Q: What does diffusion Monte Carlo on cohesion (with LDA's fixed nodes) give for cubic Ca2Si?
A: The DMC atomization energy per atom is 3.25 eV atom⁻¹.